We ran r²SCAN+rVV10 on a (011)-oriented surface of Ba2SiSe4 (P21/m) (top layer Ba, then 2 Se) and found that its tensile surface stress averaged over directions is 0.3 N/m.